Simulation summary

Q: What does PET-OMat-S (machine-learned potential) give for intermetallic Co$_{2}$PtNi$_{2}$ (R$\bar{3}$m)?
A: The cell volume per atom is 12.1 Å³/atom.